Simulation summary

| formula | symmetry | system | functional | remark | result |
|---|---|---|---|---|---|
| w-aluminum nitride | - | P<sub>N</sub> defect, charge +1, spin 1/2, about C3v symmetry, nucleus: N with 4 Al at 1.85 to 1.91 Å, 3.11 Å from the atom with the most spin, mean of 3 alike | DD-PBE0 on HSE06 geometries | - | isotropic ¹⁴N hyperfine coupling a 6.66 MHz; axial ¹⁴N hyperfine coupling b (A∥ = a + 2b) 3.59 MHz; quadrupole coupling eQVzz/h of ¹⁴N -0.23 MHz; net spin on the atom (in its Voronoi cell) 0.066 electrons |
| β-silicon nitride | P6<sub>3</sub>/m, #176 | O<sub>i</sub>-C<sub>N</sub> associate, charge +2, spin 1/2, on the N site with 3 Si at a mean 1.73 Å, about C1 symmetry, nucleus: N with 1 C at 1.46 Å and 3 Si at 1.92 to 1.94 Å, 1.46 Å from the atom with the most spin | HSE06 | - | isotropic ¹⁴N hyperfine coupling a -2.90 MHz; axial ¹⁴N hyperfine coupling b (A∥ = a + 2b) 2.24 MHz; quadrupole coupling eQVzz/h of ¹⁴N 2.11 MHz; field-gradient asymmetry η 0.16; net spin on the atom (in its Voronoi cell) 0.038 electrons; net s spin on the atom (in its PAW sphere) -0.001 electrons |
| hexagonal gallium nitride | - | V<sub>Ga</sub>-Si<sub>Ga</sub> associate, charge -1, spin 1/2, about C1 symmetry, nucleus: N with 3 Ga at 1.92 to 1.93 Å, with the most spin | DD-PBE0 on HSE06 geometries | - | isotropic ¹⁴N hyperfine coupling a 34.2 MHz; axial ¹⁴N hyperfine coupling b (A∥ = a + 2b) 37.7 MHz; quadrupole coupling eQVzz/h of ¹⁴N 3.97 MHz; net spin on the atom (in its Voronoi cell) 0.824 electrons |
| IGZO | P2/m, #10 | V<sub>Zn</sub>-N<sub>O</sub> associate, Ga and Zn ordered in rows, charge -2, spin 1/2, on the O site with 2 Ga and 2 Zn at a mean 2.03 Å, about Cs symmetry, nucleus: N with 2 Ga at 1.90 Å and 1 Zn at 1.95 Å, part of the defect and with the most spin | DD-PBE0 on HSE06 geometries | - | isotropic ¹⁴N hyperfine coupling a 34.7 MHz; axial ¹⁴N hyperfine coupling b (A∥ = a + 2b) 41.6 MHz; quadrupole coupling eQVzz/h of ¹⁴N 4.23 MHz; net spin on the atom (in its Voronoi cell) 0.908 electrons |
| monoclinic HfO2 | P21/c | interstitial H next to interstitial N, charge +1, spin 1/2, about C1 symmetry, nucleus: N with 1 H at 1.05 Å, 1 O at 1.35 Å and 4 Hf at 2.18 to 2.83 Å, part of the defect and with the most spin | DD-PBE0 on HSE06 geometries | this charge is never the stable one | isotropic ¹⁴N hyperfine coupling a 29.7 MHz; axial ¹⁴N hyperfine coupling b (A∥ = a + 2b) 38.2 MHz; net spin on the atom (in its Voronoi cell) 0.622 electrons |
| sinoite (disilicon dinitride oxide) | - | H<sub>i</sub>-B<sub>Si</sub> associate, charge +1, spin 1/2, about C1 symmetry, nucleus: N with 1 B at 1.64 Å and 2 Si at 1.80 to 1.82 Å, with the most spin | HSE06 | - | isotropic ¹⁴N hyperfine coupling a 29.4 MHz; axial ¹⁴N hyperfine coupling b (A∥ = a + 2b) 37.0 MHz; quadrupole coupling eQVzz/h of ¹⁴N 3.68 MHz; field-gradient asymmetry η 0.13; net spin on the atom (in its Voronoi cell) 0.770 electrons; net s spin on the atom (in its PAW sphere) 0.020 electrons |
| h-BN | P63/mmc | vacancy of B next to interstitial H, at the measured lattice, charge -1, spin 1/2, about C2v symmetry, nucleus: N with 2 B at 1.39 to 1.41 Å, with the most spin, mean of 2 alike | PBEsol on HSE06 geometries | - | isotropic ¹⁴N hyperfine coupling a 67.6 MHz; axial ¹⁴N hyperfine coupling b (A∥ = a + 2b) 20.3 MHz; quadrupole coupling eQVzz/h of ¹⁴N 0.83 MHz; net spin on the atom (in its Voronoi cell) 0.403 electrons |
| low quartz (silica) | - | N<sub>O</sub>-Ge<sub>Si</sub> associate, charge 0, spin 1/2, about C1 symmetry, nucleus: N with 1 Si at 1.71 Å and 1 Ge at 1.80 Å, part of the defect and with the most spin | HSE06 | - | isotropic ¹⁴N hyperfine coupling a 24.9 MHz; axial ¹⁴N hyperfine coupling b (A∥ = a + 2b) 40.8 MHz; quadrupole coupling eQVzz/h of ¹⁴N 5.19 MHz; field-gradient asymmetry η 0.80; net spin on the atom (in its Voronoi cell) 0.902 electrons; net s spin on the atom (in its PAW sphere) 0.020 electrons |